Simulation summary

With PET-MAD-S 1.6 (machine-learned potential), we obtain for Hf5Al (Cmmm) an enthalpy of formation of -0.12 eV/atom.
With rSCAN, we obtain for potassium trichloride (R-3m) an enthalpy of formation of -1.13 eV/atom.
With rev-vdW-DF2, we obtain for scandium zirconium nitride (Sc2ZrN) (Immm) an enthalpy of formation of -1.01 eV/atom.
Calculations on yttrium chromium nitride (Y2CrN3) (C2/m) with DFT-PBEsol yield an enthalpy of formation of -1.19 eV/atom.
Calculations on Hf4S3Se2Te3 (P3m1) with r2SCAN+rVV10 yield an enthalpy of formation of -1.23 eV/atom.
With r2SCAN+SOC, we obtain for scandium indium fluoride (Sc2InF7) (Cmmm) an enthalpy of formation of -3.77 eV/atom.
Calculations on cadmium mercury zinc sulfide (CdHgZn5S7) (R3m) with N12 (remark: doubtful: it includes the strain energy of another functional's geometry) yield an enthalpy of formation of -0.61 eV/atom.
With MACE-MPA-0 (machine-learned potential), we obtain for ordered Mg0.4Cd0.6O (I4/mmm) an enthalpy of formation of -1.72 eV/atom.
With DFT (LDA), we obtain for Lu2NO (R-3m) an enthalpy of formation of -2.79 eV/atom.
With r2SCAN+rVV10, we obtain for intermetallic Hf2Ti2Al3 (P6/mmm) an enthalpy of formation of -0.46 eV/atom.
Calculations on Cd3STe3Zn (R3m) with DFT-r2SCAN yield an enthalpy of formation of -0.59 eV/atom.
With r2SCAN+D4, we obtain for BiGa2O8P (Cmmm) an enthalpy of formation of -1.69 eV/atom.
Calculations on Cd3S4SeZn2 (R3m) with DFT-HSE06 yield an enthalpy of formation of -0.82 eV/atom.
Calculations on RbHgInF6 (P312) with WC (remark: doubtful: it includes the strain energy of another functional's geometry) yield an enthalpy of formation of -2.22 eV/atom.
With PET-MAD-S 1.6 (machine-learned potential), we obtain for intermetallic Ca3Ag2Ga (Cmmm) an enthalpy of formation of -0.36 eV/atom.
Calculations on Mg4Hg2Te5S (P1) with DFT-HSE06 yield an enthalpy of formation of -0.81 eV/atom.
Calculations on KAgC2 (P4/mmm) with rMS-RPBEl yield an enthalpy of formation of 0.28 eV/atom.
With MS-B86bl, we obtain for intermetallic HfSc2Au (P4/mmm) an enthalpy of formation of -0.42 eV/atom.
Calculations on cubic Laves phase Cr2Nb with SevenNet-0 (machine-learned potential) yield an enthalpy of formation of -0.15 eV/atom. In the lab, Cr2Nb (Fd-3m) shows a formation enthalpy of -20.9 kJ/mol (cubic, 298 K).
Calculations on intermetallic Ir3Pd (R-3m) with DFT-HSE06 (remark: doubtful: it includes the strain energy of another functional's geometry) yield an enthalpy of formation of 0.06 eV/atom.
Calculations on Nb6PtAg (Pm-3) with optB88-vdW yield an enthalpy of formation of -0.11 eV/atom.
With r2SCAN+rVV10+SOC, we obtain for Ca2Ir3La2RuSn4 (Fmm2) an enthalpy of formation of -0.63 eV/atom.
With optB88-vdW, we obtain for Ag2CdHfS2Te2 (Fmm2) (remark: doubtful: it includes the strain energy of another functional's geometry) an enthalpy of formation of -0.55 eV/atom.
With WC, we obtain for Al2InPSb2 (P3m1) (remark: doubtful: it includes the strain energy of another functional's geometry) an enthalpy of formation of -0.13 eV/atom.
With PET-MAD-S 1.6+D3(BJ) (machine-learned potential), we obtain for ordered Cs0.5Rb0.5F (P4/mmm) an enthalpy of formation of -2.87 eV/atom.
With r2SCAN-L, we obtain for manganese cobalt molybdenum oxide (Mn2CoMoO6) (R3) (remark: doubtful: it includes the strain energy of another functional's geometry) an enthalpy of formation of -1.68 eV/atom.
Calculations on Hg4Zn2S3Se3 (P3m1) with r2SCAN+SOC yield an enthalpy of formation of -0.44 eV/atom.
With r2SCAN+D3(BJ)-ATM, we obtain for KZrAsO5 (C2/c) (remark: doubtful: it includes the strain energy of another functional's geometry) an enthalpy of formation of -2.49 eV/atom.
Calculations on AgBiF4 (I41/amd) with WC (remark: doubtful: it includes the strain energy of another functional's geometry) yield an enthalpy of formation of -1.87 eV/atom.
With AM05, we obtain for zirconium zinc carbide (Zr2ZnC) (P6_3/mmc) (remark: doubtful: it includes the strain energy of another functional's geometry) an enthalpy of formation of -0.53 eV/atom.
With DFT-r2SCAN, we obtain for Mo4Al (I4/m) an enthalpy of formation of -0.13 eV/atom.
Calculations on S8SnTiWZr (P-1) with DFT-r2SCAN yield an enthalpy of formation of -1.06 eV/atom.